Computed values

Formula; Symmetry; Functional; Result
zircon-type LuPO4; I41/amd; r2SCAN meta-GGA; "mean Bader charge (Lu) 2.31 e; mean Bader charge (P) 3.89 e; mean Bader charge (O) -1.55 e"
TaNb2W5; I4/mmm; r2SCAN meta-GGA; "mean Bader charge (Ta) 0.74 e; mean Bader charge (Nb) 0.71 e; mean Bader charge (W) -0.43 e"
GeAs₄Se₇; P3̄m1, no. 164; r2SCAN+rVV10; "mean Bader charge (Ge) 0.73 e; mean Bader charge (As) 0.61 e; mean Bader charge (Se) -0.45 e"
Au₂Zn₄Ga intermetallic; C2/m, no. 12; r2SCAN meta-GGA; "mean Bader charge (Au) -0.93 e; mean Bader charge (Zn) 0.39 e; mean Bader charge (Ga) 0.30 e"
Cs2RuCl5F; I4mm; r2SCAN+rVV10; "mean Bader charge (Cs) 0.88 e; mean Bader charge (Ru) 1.58 e; mean Bader charge (Cl) -0.54 e; mean Bader charge (F) -0.62 e"
barium copper silicide BaCu₁₂Si₆; R3̄m, no. 166; r2SCAN meta-GGA; "mean Bader charge (Ba) 1.30 e; mean Bader charge (Cu) -0.08 e; mean Bader charge (Si) -0.06 e"
tungsten nickel silicide W₂Ni₃Si; Amm2, no. 38; r2SCAN meta-GGA; "mean Bader charge (W) 0.55 e; mean Bader charge (Ni) -0.43 e; mean Bader charge (Si) 0.18 e"
Nb₇Mo₅ intermetallic; Cmmm, no. 65; r2SCAN meta-GGA; "mean Bader charge (Nb) 0.28 e; mean Bader charge (Mo) -0.39 e"
AmS2; P21/c; r2SCAN meta-GGA; "mean Bader charge (Am) 1.72 e; mean Bader charge (S) -0.86 e"
YMnAl₄ intermetallic; Pmma, no. 51; r2SCAN meta-GGA; "mean Bader charge (Y) 1.52 e; mean Bader charge (Mn) -3.48 e; mean Bader charge (Al) 0.49 e"
CrFePd6; P4/mmm; r2SCAN meta-GGA; "mean Bader charge (Cr) 1.00 e; mean Bader charge (Fe) 0.86 e; mean Bader charge (Pd) -0.31 e"
DyPtP; P-6m2; r2SCAN meta-GGA; "mean Bader charge (Dy) 1.79 e; mean Bader charge (Pt) -1.11 e; mean Bader charge (P) -0.68 e"
Ba₆SbPo₂I₃; C2/m, no. 12; r2SCAN+rVV10; "mean Bader charge (Ba) 1.28 e; mean Bader charge (Sb) -1.94 e; mean Bader charge (Po) -1.46 e; mean Bader charge (I) -0.94 e"
VAl₁₄ intermetallic; P4₂/mnm, no. 136; r2SCAN meta-GGA; "mean Bader charge (V) -0.06 e; mean Bader charge (Al) 0.00 e"
Pd₂AuSn₄ intermetallic; C2/m, no. 12; r2SCAN meta-GGA; "mean Bader charge (Pd) -0.66 e; mean Bader charge (Au) -0.80 e; mean Bader charge (Sn) 0.53 e"
AsSe (arsenic monoselenide); P3̄m1, no. 164; r2SCAN+rVV10; "mean Bader charge (As) 0.41 e; mean Bader charge (Se) -0.41 e"
RaHg₅ intermetallic; P6/mmm, no. 191; r2SCAN meta-GGA; "mean Bader charge (Ra) 1.39 e; mean Bader charge (Hg) -0.28 e"
SrSeS₂; C2/c, no. 15; r2SCAN+rVV10; "mean Bader charge (Sr) 1.55 e; mean Bader charge (Se) 0.13 e; mean Bader charge (S) -0.84 e"
rubidium scandium vanadium chloride RbScVCl₆; P3̄1c, no. 163; r2SCAN+U+rVV10; "mean Bader charge (Rb) 0.89 e; mean Bader charge (Sc) 2.02 e; mean Bader charge (V) 1.45 e; mean Bader charge (Cl) -0.73 e"
cesium titanium antimonide Cs₂TiSb₂; Ibam, no. 72; r2SCAN+rVV10; "mean Bader charge (Cs) 0.73 e; mean Bader charge (Ti) 1.34 e; mean Bader charge (Sb) -1.40 e"
FeMoO₄F; P4/nmm, no. 129; r2SCAN+U; "mean Bader charge (Fe) 2.09 e; mean Bader charge (Mo) 2.83 e; mean Bader charge (O) -1.04 e; mean Bader charge (F) -0.77 e"
TiNb₃Mo intermetallic; Cm, no. 8; r2SCAN meta-GGA; "mean Bader charge (Ti) 0.98 e; mean Bader charge (Nb) -0.03 e; mean Bader charge (Mo) -0.88 e"
CaScO(AsO₄); C2/c, no. 15; r2SCAN meta-GGA; "mean Bader charge (Ca) 1.65 e; mean Bader charge (Sc) 2.13 e; mean Bader charge (As) 2.82 e; mean Bader charge (O) -1.32 e"
SrNiGa4; Cmcm; r2SCAN meta-GGA; "mean Bader charge (Sr) 1.28 e; mean Bader charge (Ni) -0.68 e; mean Bader charge (Ga) -0.15 e"